DFT results

Ru in No. 194, Mo solute atom at the (0001) surface, Mo terrace adatom in the fcc position, close-packed type A step with a fourfold microfacet, unreconstructed (01-19) vicinal slab, step types alternating between A and B, terraces of mean width 10.5 Å, 8.1 Å of step length per Mo atom; PBEsol; magnetic moment of Mo: 0.0 μB
Ti2AlC in No. 194, Mo_i migration; r2SCAN; magnetic moment of Mo (at the transition state): 0.0 μB; relaxation volume (at the transition state): 13.1 Å³; shortest Mo-Al distance (at the transition state): 2.40 Å; shortest Mo-Ti distance (at the transition state): 2.65 Å
Ti2N in No. 136, Mo_i migration; r2SCAN; magnetic moment of Mo (at the transition state): 0.0 μB; relaxation volume (at the transition state): 15.0 Å³; shortest Mo-Ti distance (at the transition state): 2.19 Å; shortest Mo-N distance (at the transition state): 2.24 Å
Cu in No. 225, Mo solute atom at the (111) surface, surface: vicinal (332) (unreconstructed), step: B (close-packed, triangular microfacet), terrace width: 11.7 Å, coverage: 1 Mo/7.6 Å of step, configuration: step-attached adatom; r2SCAN+rVV10 on rescaled PBEsol geometries (remark: relaxed with another moment than this method's; a lower electronic state may be missing); magnetic moment of Mo: 3.2 μB